DFT results

With HSE06 on r2SCAN+rVV10 geometries, we obtain for an unsupported (101) nanosheet comprising 8 cationic layers of orthorhombic Pca21-Hf₀.₅Zr₀.₅O₂ (spontaneous polarization along c, Hf and Zr on alternating atomic planes, 1 F⁻ per 37 Å² added at the positive surface with an equal number of O exchanged for F at the negative one) (remark: not checked against measurements; the k-mesh can miss a band edge) an Eea relative to the bulk conduction-band edge (positively polarised face) of 2.13 eV and a depth of the bulk conduction band minimum below the vacuum level of the negative polar face of 2.61 eV.
With one-shot HSE06 on r2SCAN+rVV10 orbitals and geometries, we obtain for a vacuum-separated HfO₂ (010) slab containing 6 cation layers and constructed from the monoclinic structure (space group P21/c) (26 Å² surface cell, 1 HF added to each of the top and bottom faces) (remark: not checked against measurements; sensitive to the arrangement of H; the k-mesh can miss a band edge) an E_vac − E_CBM(bulk) averaged over both faces of 2.85 eV.
With r2SCAN+rVV10, we obtain for a vacuum-separated ZrO₂ (100) slab containing 6 cation layers and constructed from the monoclinic structure (space group P21/c) (28 Å² surface cell, 4 H₂O added to each of the top and bottom faces) (remark: not checked against measurements; some molecules are loosely bound and turn easily; sensitive to the arrangement of H; the k-mesh can miss a band edge) an electron affinity from the bulk band edge for the surface with the higher vacuum level of 3.62 eV and an E_vac − E_CBM(bulk) at the face with the lower vacuum level of 3.53 eV.